Computed values

Task: estimate the WC result for the (010) surface of Hf2S3 (space group C2/m) (15.9 Å thick layer) (remark: doubtful: it includes the strain energy of another functional's geometry).
Answer: specific surface energy 0.79 J m⁻²

Q: What does PET-MAD-S 1.6 (machine-learned potential) give for a neutral vacant molybdenum site (VMo) (next to 2 S, 1 Se and 3 Te) in ordered MoS0.5Se0.75Te0.75 (space group P1) (24-atom host supercell, chemical potentials taken from the elemental phases) (remark: doubtful: it includes the strain energy of another functional's geometry)?
A: The E_form is 3.71 eV.

Q: What does r2SCAN+SOC give for substitutional lead on the aluminum site (PbAl) in Ta2NiAl3 (space group R-3m) (substitution level 1/12)?
A: The mean density of states in a window of roughly ±0.4 eV centred on EF is 0.462 states/eV per atom.

Task: estimate the MACE-MPA-0 (machine-learned potential) result for a neutral vacant tin site (VSn) (8-fold site) in HfSn2SiO8 (space group I-4m2) (48-atom host supercell, chemical potentials taken from the elemental phases).
Answer: E_form 10.00 eV

Task: estimate the HSE12s result for substitutional copper on the zinc site (CuZn) in Mg6IrZn (space group I4/mmm) (substitution level 1/9).
Answer: mean density of states in a window of roughly ±0.4 eV centred on EF 0.263 states/eV per atom

Q: What does r2SCAN+rVV10 give for a neutral vacant selenium site (VSe) (site 1 of 4) in Ta3ReSe8 (space group Imm2) (24-atom host supercell, chemical potentials taken from the elemental phases)?
A: The E_form is 3.42 eV.

Q: What does PET-OMAD-S (machine-learned potential) give for Au4Ag2Li2Cd (space group C2/m)?
A: The bulk elastic modulus is 99 GPa.

Task: estimate the rev-vdW-DF2 result for Pt4Au (space group I4/m) (remark: doubtful: it includes the strain energy of another functional's geometry).
Answer: formation energy per atom 0.05 eV per atom

Q: What does SevenNet-l3i5 (machine-learned potential) give for Ag4Al7 (space group C2/m)?
A: The bulk elastic modulus is 83 GPa.

Task: estimate the HSE06 hybrid DFT result for Ta4Nb5Rh (space group P4/mmm) (remark: doubtful: it includes the strain energy of another functional's geometry).
Answer: formation energy per atom -0.12 eV per atom

Q: What does HSE06 hybrid DFT give for a neutral oxygen interstitial defect (O_i) in In4GaAlN6 (space group P3) (36-atom host supercell, chemical potentials taken from the elemental phases) (remark: doubtful: it includes the strain energy of another functional's geometry)?
A: The E_form is 0.55 eV.

Task: estimate the PBEsol+D3(BJ) result for the (11-20) surface of magnesium nitride (space group R-3c) (10.8 Å thick layer).
Answer: conduction band minimum below the vacuum level 2.44 eV